First-principles data

compound; symmetry; theory; remark; result
AlGd3S6; Cmc2_1; HSE06 hybrid DFT; -; calculated lowest direct bandgap 3.13 eV
RhSc2Si; Amm2; r2SCAN meta-GGA; -; "first-neighbor distance r(Rh–Si) 2.57 Å; first-neighbor distance r(Sc–Rh) 2.79 Å; first-neighbor distance r(Sc–Si) 2.79 Å"
AlF4Rb; P4/mbm; r2SCAN meta-GGA; -; "magnitude of the Al quadrupole coupling constant 9.29 MHz; frequency of the uppermost Al NQR line 2.79 MHz"
CuGa2Pt; P-1; r2SCAN meta-GGA; -; "reflectivity at 450 nm 55 %; reflectivity at 550 nm 61 %; reflectivity at 633 nm 63 %; reflectivity at 650 nm 63 %"
LiO12TaTe3; P1; r2SCAN meta-GGA; -; "average Bader charge of Li 0.90 e; average Bader charge of Ta 3.11 e; average Bader charge of Te 3.56 e; average Bader charge of O -1.22 e"
Mo2SbS2; P21/m; r2SCAN meta-GGA; -; "principal component of the electric field gradient at the antimony site 33.9 ×10²¹ V/m²; quadrupole asymmetry parameter for antimony 0.32; magnitude of the Sb quadrupole coupling constant 445 MHz; frequency of the uppermost Sb NQR line 131 MHz"
Br6CoHf; P-31c; r2SCAN+U+rVV10; -; separation of the two highest valence bands in the VBM spin channel 0.00 eV
Hf4GeP; P4/mcc; r2SCAN meta-GGA; -; "elastic tensor component C11 286 GPa; elastic tensor component C12 86.9 GPa; elastic tensor component C13 84.6 GPa; elastic tensor component C33 254 GPa; elastic tensor component C44 122 GPa; elastic tensor component C66 97.0 GPa"
Au4BaIn6; P-6m2; r2SCAN meta-GGA; -; density of states at the Fermi energy 0.34 per eV per atom
N6YZr4; Cmcm; r2SCAN meta-GGA; -; "interband part of Im ε(ω) at a photon energy of 3 eV 3.2; interband part of Im ε(ω) at a photon energy of 5 eV 7.9"
RhRuZr4; P4/mmm; r2SCAN meta-GGA; -; bulk modulus K 142 GPa
CaIn9Mg3; C2/m; r2SCAN meta-GGA; -; V/N 25 Å³/atom
C14H20CuN4O12Zn; P-1; r2SCAN+rVV10; -; "separation of the two highest valence bands in the VBM spin channel 0.70 eV; energy separation between the spin-up and spin-down valence-band maxima 0.51 eV"
K3S6SmU2; C2/m; r2SCAN+rVV10; 4f levels left out; density of states at the Fermi energy including spin-orbit interaction 0.00 per eV per atom
Al3Au2Ba; C2/m; r2SCAN meta-GGA; -; "interband part of Im ε(ω) at a photon energy of 0.5 eV 58; interband part of Im ε(ω) at a photon energy of 0.75 eV 50; interband part of Im ε(ω) at a photon energy of 1 eV 43; interband part of Im ε(ω) at a photon energy of 1.25 eV 34; interband part of Im ε(ω) at a photon energy of 1.5 eV 27; interband part of Im ε(ω) at a photon energy of 2 eV 17"
MgHfPt4Zn2; P4/mmm; r2SCAN meta-GGA; -; "electron occupation of the 5d subshell per hafnium atom 3.1; hafnium 5d band centre (filled states only, Fermi level at zero) -3.72 eV; electron occupation of the 5d subshell per platinum atom 9.2; platinum 5d band centre (filled states only, Fermi level at zero) -3.64 eV; electron occupation of the 3d subshell per zinc atom 10; zinc 3d band centre (filled states only, Fermi level at zero) -7.52 eV"
AgCrF4; Pmna; r2SCAN+U; -; total magnetic moment per atom 0.0 μ_B/atom
PtSe3Y4; Cmmm; r2SCAN meta-GGA; -; "bare conduction-electron plasma energy Ep 2.72 eV; minimum unscreened plasma energy over polarizations 2.47 eV; lowest bulk plasmon energy 15.61 eV; solar absorptivity of the opaque material 58 %; visible light transmission (VLT) through a 10 nm film 56 %; width of the hyperbolic frequency range 0.00 eV"
AsCu2MnO6; P1; r2SCAN+U; -; "average Bader charge of Cu 1.25 e; average Bader charge of Mn 1.85 e; average Bader charge of As 2.84 e; average Bader charge of O -1.20 e"
SrMn(PO4)2; P-1; r2SCAN+U; -; "average Bader charge of Sr 1.71 e; average Bader charge of Mn 2.02 e; average Bader charge of P 3.85 e; average Bader charge of O -1.43 e"
Cl2F2Rb2Zn; I4/mmm; r2SCAN meta-GGA; -; "electron occupation of the 2p subshell per fluorine atom 5.8; VBM-referenced center of mass of the occupied F 2p partial DOS -1.78 eV"
As2NiSc2; P6_3mc; r2SCAN meta-GGA; -; "abs. cross section per particle volume (small sphere in water, 400–700 nm) 14 μm²/μm³; abs. cross section per particle volume (small sphere in water, 700–1350 nm) 4.1 μm²/μm³"
GeNRu2Sr2; Immm; r2SCAN meta-GGA; -; "interband part of Im ε(ω) at a photon energy of 3 eV 9.4; interband part of Im ε(ω) at a photon energy of 5 eV 4.4"
Cl6K2Ta; Fm-3m; r2SCAN+rVV10; -; magnetisation μ0M 0.050 T